First-principles data

compound; system; theory; remark; switching barrier [meV per 8-atom cell]
single-layer NbOBr2 with the NbOI2-type structure; at -2% strain along the halogen-bridged axis with the other axis held, uniform polarization reversal at fixed lattice; HSE06 on r²SCAN+rVV10 geometries; "not checked against measurements; not at this method's own saddle"; 37.16
single-layer NbOCl2 with the NbOI2-type structure; at +2% strain along the halogen-bridged axis with the other axis held, uniform polarization reversal at fixed lattice; HSE06 on r²SCAN+rVV10 geometries; "not checked against measurements; not at this method's own saddle"; 38.77